Within harmonic transition-state theory on rev-vdW-DF2, MoOCl$_{4}$(ads) → MoOCl$_{3}$(ads) + Cl(ads) on Mo(110) at an O precoverage of 5.3 nm⁻² (A = 1.12 nm²) (remark: this method missed its lab check on clean surfaces' barriers; the layer rearranges into a higher form than its reference, and a lower one may exist; an adsorbed state may be short-lived; it may split as it lands) is found to have a log10(k$_{1}$/s⁻¹), forward step, T = 200 °C of 12.2, a log10(k$_{1}$/s⁻¹), forward step, T = 300 °C of 12.2 and a log10(k$_{1}$/s⁻¹), forward step, T = 400 °C of 12.2.

Within ωB97M-V//ωB97X-D3(BJ), the gas-phase ion-pair formation e⁻ + Hf(MeCp)2Me(OMe) → Hf(MeCp)2(OMe)⁺ + CH3⁻ + e⁻ (remark: not checked against measurements) is found to have a thermodynamic threshold energy at 0 K of 8.06 eV.

Within PBEsol on rescaled r2SCAN geometries, Cl trapped at a vacancy of Ti in TiSi2 (Fddd) (Cl next to 4 Ti and 6 Si, one Si atom moved from its own site to a site of Ti, including the vacancy's formation, Cl taken from Cl2 gas, removed Ti referred to the pure element) (remark: not checked against measurements) is found to have an E$_{sol}$ (no ZPE) of 4.64 eV and an E$_{sol}$ incl. r2SCAN ZPE of 4.66 eV.

An O atom (bonded to 1 In, 1 Ga and 1 Zn at 1.81 to 2.10 Å) in amorphous InGaZnO_x (In/Ga/Zn molar ratio 4/2/3) (defect-free quenched configuration #1) was studied in r2SCAN with semicore states (remark: such values missed their lab check; a learned potential made the glass), where its C_Q(¹⁷O) equals 6.65 MHz.

Within r2SCAN+rVV10//rev-vdW-DF2, the decomposition CH$_{3}$CHCH* → CH$_{3}$CCH* + H* over Ni-terminated δ-Ni$_{2}$Si(100), indexed with b < a < c (remark: not checked against measurements) is found to have a surface reaction energy ΔE, each adsorbate in its own cell of 0.35 eV.

Within ωB97M-V//PBE0-D3(BJ), the gas-phase reaction WO2H2 → WO2H + H (remark: not checked against measurements) is found to have a ΔH$_{diss}$(298 K) of the bond of 336.6 kJ mol⁻¹, a Δ$_{r}$G (298 K, 1 bar) of 300 kJ mol⁻¹, a Δ$_{r}$G (500 K, 1 bar) of 274 kJ mol⁻¹ and a Δ$_{r}$G (700 K, 1 bar) of 248 kJ mol⁻¹.

Within HSE06, Sb on In's site in free-standing monolayer InSe (remark: such values missed their lab check) is found to have an acceptor ionization energy (0/-1) of 2.34 eV, an acceptor level (0/-1) below E$_{c}$ of -0.07 eV, an absolute (0/-1) transition level (vacuum level = 0) of -4.10 eV, a double acceptor level (-1/-2) above E$_{v}$ of 2.86 eV, a double acceptor level (-1/-2) below E$_{c}$ of -0.59 eV and an absolute (-1/-2) transition level (vacuum level = 0) of -3.58 eV.

Within rev-vdW-DF2//r2SCAN+rVV10, the reaction O-H* + GaCl3 → O-GaCl2* + HCl on amorphous Al$_{2}$O$_{3}$ with 7.2 OH/nm² (supercell area of 1.11 nm²) (remark: r2SCAN+rVV10 missed its lab check on barriers; one patch of a glass that a learned potential made; other bonds change too; the saddle covers only part of the step; the slab has a lower form) is found to have an E$_{TS}$ relative to the separated reactants of -0.66 eV.

Within DD-PBE0 on r2SCAN geometries, an Na atom inserted into amorphous Ta$_{2}$O$_{5}$ (E$_{F}$ at midgap) (remark: not checked against measurements; a learned potential made the glass) is found to have an energetically favored charge state of 1 e.

two-step thermal ALD of Rh on the Rh(111) substrate (A: Rh(Me-amd)(CO)$_{2}$, B: N$_{2}$H$_{4}$) (doses: 10 Pa for 2 s then 100 Pa for 10 s, with 5 s purges, Me-amd: N,N'-dimethylacetamidinate) was studied in a mean-field microkinetic model on rev-vdW-DF2 (worse than guessing on published processes) (remark: this model missed its lab check; the model has no sink for the precursor's carbon, so any that stays limits growth; self-limited growth, with solid C favoured; growth that counts as self-limited may still rise with the dose), where its net growth per cycle (GPC) of Rh at 300 °C equals 3.9 atoms/nm².

Within r2SCAN+rVV10, a freestanding (001)-oriented ZrO$_{2}$ thin film 8 cation layers thick, cut from the ferroelectric orthorhombic Pca2_1 phase (polar axis: c, cell area: 27 Å², adsorbed H$_{2}$O: 2 per face, H⁺ moved from positive to negative face: 1) (remark: not checked against measurements) is found to have an out-of-plane distance between metal-ion layers 7 and 8, numbered from the positively poled face of 2.528 Å.

the electron-induced heterolytic dissociation C$_{2}$F$_{3}$ → CF$_{2}$⁻ + CF⁺ in the gas phase (parent molecule: trifluorovinyl radical) was studied in r2SCAN-D4//ωB97X-D3(BJ) (remark: not checked against measurements), where its thermodynamic threshold energy at 0 K equals 12.19 eV.

A vacancy of Mg in MgO (Fm-3m) (charge -1, spin 1/2, about C4v symmetry, nucleus: O with 5 Mg at 1.99 to 2.06 Å, 3.06 Å from the atom with the most spin, mean of 4 alike) was studied in HSE06 (remark: HSE06, which gave the structure, may spread the hole too far), where its isotropic part of the ¹⁷O hyperfine tensor equals -2.94 MHz, its electron–nuclear dipolar coupling constant T for ¹⁷O (A∥ = A$_{iso}$ + 2T) equals -5.20 MHz, its ¹⁷O quadrupole coupling constant equals 1.16 MHz, its asymmetry parameter η equals 0.42, its spin density integrated over the atom's Voronoi cell equals 0.029 electrons and its s-orbital spin population in the atom's PAW sphere equals 0.001 electrons.

The band of the twist of CH2 bonded to C and Si (mixed with the rock of CH3 bonded to C; the higher in wavenumber of 2 such; one mode per cell) at the reacting site after the step O-H* + Si(nPr)(OMe)3 → O-Si(nPr)(OMe)2* + MeOH on α-cristobalite SiO2(101) with 4.9 single silanols per nm² (1.6 nm² cell) was studied in r2SCAN+rVV10 (remark: the product may have lower forms), where its contribution of the assigned motion to the band equals 42 %.

Within r²SCAN, Si-doped polar orthorhombic ZrO$_{2}$ (Pca2₁) with Si on 6.25% of cation sites (Zr$_{30}$Si$_{2}$O$_{64}$ SQS (one configuration), (111) film, in-plane strain 0% biaxial, single domain, long axis labelled 1, polarization axis labelled 3 with its sense taken from the fluorite parent) (remark: not checked against measurements; the polar phase is strongly distorted) is found to have a stress-form piezoelectric constant (e33) of -1.50 C m⁻², a stress-form piezoelectric constant (e31) of -1.79 C m⁻², a stress-form piezoelectric constant (e32) of -1.54 C m⁻², a stress-form piezoelectric constant (e15) of -0.33 C m⁻² and a stress-form piezoelectric constant (e24) of 0.88 C m⁻².

the reaction Al(EtCp)I* → AlI* + (EtCp)* on Al/Ni-terminated NiAl(110) was studied in r2SCAN+rVV10//rev-vdW-DF2 (remark: the same calculation in rev-vdW-DF2 missed its lab check), where its forward activation barrier from the adsorbed reactant equals 0.52 eV.